First-principles data

## Ir6PbGe (No. 187)
SevenNet-l3i5 (machine-learned potential) results
Hill-averaged shear modulus G_H: 17.39 GPa
Young's modulus (Voigt–Reuss–Hill average): 50.54 GPa
c11: 201.9 GPa
c12: 130.1 GPa
c13: 183.6 GPa
c33: 354.9 GPa

## CaCdAsBr (No. 25)
GGA-PBE results
longest Cd bond length in the first coordination shell: 2.567 Å